When N at the Σ9 (221)[1-10] symmetric tilt boundary in face-centred cubic Rh (interstitial, 1.15 solute atoms per nm²) is calculated with DFT-r2SCAN, the minimum N-Rh distance is 1.99 Å, the net Bader charge of the N solute atom is -0.84 e and the GB expansion along the plane normal, referenced to the clean GB is 0.05 Å.